Crystal  Case  Theory  Remark  Result
amorphous SiO$_2$ with 4.1×10¹⁴ OH/cm²  reaction [C4H7O2]* + MoO2Cl2 → Cl* + [C4H7O2]MoO2Cl at a full inhibitor layer of butanoic acid (bound by nPrCOOH + OH* → C4H7O2* + H2O; 3.4 per nm²), in-plane cell area 1.45 nm², pressure of the gas 10 Pa  transition-state theory on ωB97M-V//r2SCAN+rVV10  not checked against measurements; one patch of a glass that a learned potential made; the slab has a lower form; with estimated vibrations  log10 of the forward rate constant from the adsorbed state (s⁻¹) at 400 °C -1.4
a-Si$_3$N$_4$ with 4.3 NH$_2$/nm² and 4.3 NH/nm²  reaction N-H* + Hf(MeCp)2Me(OMe) → N-Hf(MeCp)2(OMe)* + CH4 (Hf(MeCp)2Me(OMe) = methoxo(methyl)bis(methylcyclopentadienyl)hafnium), in-plane cell area 1.16 nm², pressure of the gas 10 Pa  transition-state theory on ωB97M-V//r2SCAN+rVV10  r2SCAN+rVV10 missed its lab check on sticking probabilities; its edge-sharing tetrahedra may be unusually reactive; one patch of a glass that a learned potential made; the slab has a lower form; with estimated vibrations  log10 of the forward rate constant from the adsorbed state (s⁻¹) at 250 °C 1.0